Computed values

1. t-Hf0.5Zr0.5O2 (112) slab in vacuum (P42/nmc, 6 cation layers), 3.6 x 3.6 x 5.2 Å reference cell for hkl, interleaved Hf and Zr planes, uncovered surfaces: r2SCAN+rVV10 (remark: not checked against measurements; the film left that phase as it relaxed, and what it became depends on the search) excess stress per face along the cell's 5.06 Å edge (positive if tensile) -2.88 N/m, excess stress per face perpendicular to the cell's 5.06 Å edge (positive if tensile) -0.10 N/m, magnitude of the shear excess stress per face along the cell's 5.06 Å edge 0.02 N/m